oxygen vacancy near the interface between amorphous Al$_{2}$O$_{3}$ and ZnO(11$\bar{2}$0), within a-Al$_{2}$O$_{3}$, 5.3 Å beyond interface 1, first shell of 3 Al; HSE06 (remark: one site in one model; one charge is only metastable; not converged with the cell's size; this method missed its lab check; includes rebonding); trap energy E$_{T}$ − E$_{v}$ in ZnO band-edge reference, vertical transition 0 → +1: 0.87 eV; reorganisation energy released in charge state +1 after vertical charge transition from 0: 1.79 eV; configuration-coordinate difference ΔQ between the +1 and 0 charge states: 7.3 amu^½ Å